| formula | symmetry | system | method | remark | result |
|---|---|---|---|---|---|
| BaLa | P-6m2 | - | BLYP | - | energy of formation 0.1 eV/atom |
| Zn3Ni2Nb | P4/mmm, #123 | - | PBEsol | - | energy of formation -0.2 eV/atom |
| MgLi2SiSe3S | P1, #1 | - | r2SCAN | - | static permittivity 7 |
| CaSrO2 | I41/amd, #141 | - | HSEsol | - | calculated band gap 4.9 eV |
| tetrataenite (FeNi) | - | +1.5% equibiaxial strain in (110) | vdW-DF2 | - | calculated band gap 0.0 eV |
| TiSiC2 | R3m | +1% biaxial strain in the (0001) plane | r2SCAN | - | strain normal to the (0001) plane -0.494 % |
| Al2GeO5 | Cmcm, #63 | - | MACE-MPA-0 (machine-learned potential) | - | shear modulus (Hill average) 96.17 GPa; Young's modulus (Hill average) 246.0 GPa; Poisson's ratio (Hill average) 0.279; longitudinal speed of sound in a polycrystal 8.630 km/s; transverse speed of sound in a polycrystal 4.777 km/s; elastic Debye temperature 731.2 K |
| magnesium hafnate (MgHfO3) | R-3, #148 | - | HSE06 | - | calculated band gap 6.3 eV |
| TaZr2Mg | Cmmm, #65 | - | PBEsol | without LO-TO splitting | top optical phonon 224 cm-1 |
| BaZn3Al4 | P4/mmm | on the lattice of CaZn3Al4 | HSEsol | - | density of states within about 0.2 eV of the Fermi level 0.298 states/eV per atom |
| AlNiIrNb | F-43m, #216 | - | PBEsol | - | volume 14 Å³/atom |
| ZnHg2Cd2S5 | I-4m2, #119 | -1.5% biaxial strain in (001), no Poisson relaxation | r2SCAN | - | lowest optical phonon at the zone centre (negative if imaginary) 20.93 cm⁻¹ |
| Hg2Li2RbCsSe4 | Cmm2, #35 | at the lattice parameters of CsRbLi2Hg2Te4 | GW (G₀W₀@PBEsol) | - | calculated band gap 3.0 eV |
| Sr4Se2BrCl3 | Cm, #8 | at the lattice parameters of Sr4Te2BrCl3 | PBEsol | without LO-TO splitting | top optical phonon 173 cm-1 |
| Cs2AgRhH6 | P-3m1 | - | OFR2 | - | volume 17 Å³/atom |
| AuNb3Ta | Cmmm, #65 | - | PET-OMat-S (machine-learned potential) | - | transverse speed of sound in a polycrystal 1.735 km/s; elastic Debye temperature 222.6 K |